Simulation summary

crystal & case & theory & remark & infrared intensity gained (per cell, as that of one line of the same height) [km/mol] \\
\hline
α-cristobalite SiO$_2$(101) slab bearing 4.9 single silanols (≡Si-OH) per square nanometer of surface & gain peak (mostly the O-H stretch of hydrogen-bonded OH bonded to Hf and Si) in the infrared difference spectrum (after less before, reacting groups only, field normal to the surface, 20 cm-1 line width) of the step Hf-O-H* + InMe3 → Hf-O-InMe2* + CH4 (earlier: HfCl4 binds at O-H and loses Cl as HCl, then H2O replaces the grafted group's Cl with OH, releasing HCl (three times)), 1.6 nm² cell & r²SCAN+rVV10 & not checked against measurements; the product may have lower forms & 26 \\
InGaZnO$_4$ (amorphous, surface OH: 6.9 nm⁻²) & gain peak (mostly the O-H stretch of OH bonded to Ga and Ti) in the infrared difference spectrum (after less before, reacting groups only, field normal to the surface, 20 cm-1 line width) of the step O-H* + TiCl4 → O-TiCl3* + HCl, 1.2 nm² cell & r²SCAN+rVV10 & not checked against measurements; one small patch, and a learned potential made the glass; the product may have lower forms & 27 \\
clean, 2×1-reconstructed (001) face of germanium & gain peak (mostly the antisymmetric P-H stretch of PH2 bonded to Ge) in the infrared difference spectrum (after less before, reacting groups only, field normal to the surface, 20 cm-1 line width) of the step PH3(g) → PH2* + H* (at the two atoms of one dimer (bare Ge and bare Ge)), 2.6 nm² cell & r²SCAN+rVV10 & not checked against measurements; the product may have lower forms & 2.7 \\
hydroxylated α-Al$_2$O$_3$(0001) (15.3 bridging OH/nm²) & gain peak (mostly the twist of CH2 bonded to two C; the lower in wavenumber of 2 such) in the infrared difference spectrum (after less before, reacting groups only, field normal to the surface, 20 cm-1 line width) of the step Ru(chd)(CO)3 → Ru(chd)(CO)2* + CO (chd = 1,3-cyclohexadiene), 1.4 nm² cell & r²SCAN+rVV10 & not checked against measurements; the product may have lower forms & 3.1 \\
otherwise H-terminated Si(110) & gain peak (mostly the Si-H stretch of SiH bonded to Ge and two Si) in the infrared difference spectrum (after less before, reacting groups only, field normal to the surface, 20 cm-1 line width) of the step SiH2Cl* → SiH* + HCl(g) (at two bonded surface atoms (Ge-SiH2Cl and Ge-H)), 1.3 nm² cell & r²SCAN+rVV10 & not checked against measurements; the product may have lower forms & 3.9 \\
clean Ru(0001) surface & gain peak (mostly the C-H stretch of CH3 bonded to C; the higher in wavenumber of 2 such) in the infrared difference spectrum (after less before, reacting groups only, field normal to the surface, 20 cm-1 line width) of the step AlMe2(OiPr) → AlMe(OiPr)* + Me*, 1.0 nm² cell & r²SCAN+rVV10 & not checked against measurements; the product may have lower forms & 15 \\
clean Mo(110) surface & gain peak (mostly the symmetric C-H stretch of CH3 bonded to Al) in the infrared difference spectrum (after less before, reacting groups only, field normal to the surface, 20 cm-1 line width) of the step AlMe3 → AlMe2* + Me*, 1.1 nm² cell & r²SCAN+rVV10 & not checked against measurements; the product may have lower forms & 9.3 \\
clean W(110) surface & gain peak (mostly the umbrella of CH3 bonded to Si and W) in the infrared difference spectrum (after less before, reacting groups only, field normal to the surface, 20 cm-1 line width) of the step SiMe3(NMe2) → SiMe3* + NMe2*, 1.1 nm² cell & r²SCAN+rVV10 & not checked against measurements; the product may have lower forms & 2.1 \\